Compound, Symmetry, Case, Method, Result
tetragonal ZnPtY, #107, applied [001]–[100] shear of +1.5%, GGA-PBEsol, average nearest-neighbor distance ⟨dNN⟩ 2.777 Å; shortest bond length from Y to its first coordination sphere 2.820 Å; longest Y bond length in the first coordination shell 3.017 Å
tetragonal ordered InSb0.6As0.4, #119, "biaxially strained by -2.25% in the (001) plane, cell otherwise fixed", GGA-PBE, average nearest-neighbor distance ⟨dNN⟩ 2.732 Å; shortest bond length from Sb to its first coordination sphere 2.805 Å; longest Sb bond length in the first coordination shell 2.807 Å
orthorhombic Hg3NaO2, #51, constrained to the InHg3O2 lattice, GGA-PBE, average nearest-neighbor distance ⟨dNN⟩ 2.262 Å; average of the 2 shortest interatomic distances from the Na site 2.217 Å
hexagonal B4N3As, #187, constrained to the B4N3P lattice, PBE+D3(BJ), average nearest-neighbor distance ⟨dNN⟩ 1.572 Å; average of the 3 shortest interatomic distances from the As site 1.572 Å
NiAs-type MgTe, P63/mmc, "+2% biaxial strain in the (10-10) plane, other dimensions held", GGA-PBEsol, average nearest-neighbor distance ⟨dNN⟩ 2.976 Å; shortest bond length from Te to its first coordination sphere 2.976 Å; longest Te bond length in the first coordination shell 3.002 Å
Co4NiSi10, C2/m, "-3.6% uniaxial strain along [010], other dimensions held", GGA-PBE, average nearest-neighbor distance ⟨dNN⟩ 2.282 Å; shortest bond length from Ni to its first coordination sphere 2.301 Å; longest Ni bond length in the first coordination shell 2.339 Å
Cu3PO4F3, R3, on the lattice of Sn3PO4F3, GGA-PBE, average nearest-neighbor distance ⟨dNN⟩ 1.743 Å; average of the 4 shortest interatomic distances from the Cu site 2.003 Å
MoSnSe2Te2, -, 2D slab, GGA-PBE, average nearest-neighbor distance ⟨dNN⟩ 2.653 Å; thickness d from the bottommost to the topmost atom 3.829 Å; cell length a 3.517 Å; unit-cell parameter b 6.971 Å; average of the 6 shortest interatomic distances from the Sn site 2.965 Å